DFT results

| formula | theory | remark | migration barrier of the Ni interstitial or interstitialcy (along [1-30]) [eV] |
|---|---|---|---|
| nickel diffusion along the Σ5 (310)[001] symmetric tilt grain boundary in fcc rhodium | r2SCAN | this method missed its lab check; may depend on the cell's width | 1.16 |